Task: estimate the r2SCAN result for the lithium cadmium zinc phosphide Li2CdZnP2 [R3m, no. 160].
Answer: ΔH_f -0.60 eV atom⁻¹

Task: estimate the r²SCAN+rVV10 result for TaTlBr5Cl3 [P-1, no. 2].
Answer: ΔH_f -1.05 eV atom⁻¹

Task: estimate the r2SCAN result for the strontium thorium manganese arsenide Sr2ThMn2As4 [C2/m, no. 12].
Answer: ΔH_f -1.18 eV atom⁻¹

Q: What does r²SCAN+rVV10 give for YOBr [R-3m, no. 166]?
A: The ΔH_f is -3.25 eV atom⁻¹.

Q: What does r2SCAN give for the Mg-Ga compound MgGa3 [I4/mmm, no. 139]?
A: The ΔH_f is -0.03 eV atom⁻¹.

Q: What does r²SCAN+rVV10 give for the cesium strontium mercury antimonide Cs2SrHgSb2 [Pmc21, no. 26]?
A: The ΔH_f is -0.72 eV atom⁻¹.

Q: What does r2SCAN give for the potassium aluminum germanide KAl2Ge [P4/nmm, no. 129]?
A: The ΔH_f is -0.14 eV atom⁻¹.

Q: What does r²SCAN+D4 give for SiHBr [Pmmn, no. 59]?
A: The ΔH_f is -0.34 eV atom⁻¹.

Q: What does r2SCAN give for Zr3Ta2C5 [R-3m]?
A: The ΔH_f is -0.92 eV atom⁻¹.

Task: estimate the r²SCAN+rVV10 result for the potassium palladium hydride K2PdH5 [I4/mmm, no. 139].
Answer: ΔH_f -0.30 eV atom⁻¹

Q: What does r2SCAN give for Ni4B3 [C2/c]?
A: The ΔH_f is -0.28 eV atom⁻¹.
Measurements on Ni4B3 (orthorhombic, Pnma) find a formation enthalpy of -0.2652 eV/atom (298 K).

Task: estimate the r2SCAN result for BaTe2O5 [P21/c, no. 14].
Answer: ΔH_f -1.66 eV atom⁻¹

Q: What does r²SCAN+rVV10 give for InZnAsTe [R3m, no. 160]?
A: The ΔH_f is -0.44 eV atom⁻¹.

Task: estimate the r2SCAN result for the Rh-Cu-Ga-Al compound RhCuGaAl [Cmme, no. 67].
Answer: ΔH_f -0.63 eV atom⁻¹

Q: What does r2SCAN give for CdKAs3O6 [R3, no. 146]?
A: The ΔH_f is -1.31 eV atom⁻¹.

Task: estimate the r²SCAN+rVV10 result for LiVRhGa [F-43m].
Answer: ΔH_f -0.48 eV atom⁻¹

Q: What does r2SCAN give for MoH [P63/mmc]?
A: The ΔH_f is 0.01 eV atom⁻¹.

Q: What does r²SCAN+rVV10 give for TlCs2SbI6 [R-3, no. 148]?
A: The ΔH_f is -1.02 eV atom⁻¹.

Task: estimate the r²SCAN+rVV10 result for MgSeCl6 [R-3].
Answer: ΔH_f -1.04 eV atom⁻¹

Task: estimate the r²SCAN+rVV10 result for Lu3ScS2Br4 [P3m1].
Answer: ΔH_f -1.97 eV atom⁻¹

Task: estimate the r2SCAN result for the potassium magnesium arsenide KMg4As3 [P4/mmm, no. 123].
Answer: ΔH_f -0.79 eV atom⁻¹

Task: estimate the r²SCAN+rVV10 result for Ti2HgSi2N5 [P-3m1, no. 164].
Answer: ΔH_f -1.37 eV atom⁻¹

Q: What does r2SCAN give for Rb2TeO3 [P21/c, no. 14]?
A: The ΔH_f is -1.60 eV atom⁻¹.

Q: What does r2SCAN give for Sn4TlSbO12 [P21212, no. 18]?
A: The ΔH_f is -1.62 eV atom⁻¹.